Computed values

Task: estimate the DFT-PBEsol result for a neutral Al-on-Sb antisite defect in In<sub>3</sub>AlN<sub>3</sub>Sb [#25] (32-atom cell, from the pure elements).
Answer: defect formation enthalpy ΔH<sub>f</sub> 0.17 eV

Q: What does DFT (LDA) give for a free-standing 2D crystal of tetradymite-type Bi<sub>2</sub>Se<sub>2</sub>Te (1 layer)?
A: The electron affinity is 5.04 eV.